Q: What does revTPSS give for FeNiPd2 (P2/m) (at a pressure of 12 GPa)?
A: The density of states within about 0.2 eV of the Fermi level is 0.877 states/eV per atom, the mean Fermi velocity is 3.286 10⁵ m/s, the spin polarisation near the Fermi level is -67.96 % and the largest spin moment on one atom is 3.013 μB.

Task: estimate the optB88-vdW result for C5MoSn4 (P3m1).
Answer: density of states within about 0.2 eV of the Fermi level 0.339 states/eV per atom

Q: What does mBEEF give for B2 HfNi?
A: The density of states within about 0.2 eV of the Fermi level is 0.810 states/eV per atom, the mean Fermi velocity is 5.142 10⁵ m/s and the energy relative to the P31m structure is 7.060 meV/atom.

Q: What does PET-OMat-S (machine-learned potential) give for AlCoTi2 (I4/mmm)?
A: The shear modulus (Hill average) is 62.36 GPa, the Young's modulus (Hill average) is 161.1 GPa, the elastic constant C11 is 197.8 GPa, the elastic constant C12 is 85.67 GPa, the elastic constant C13 is 105.7 GPa and the elastic constant C33 is 171.3 GPa.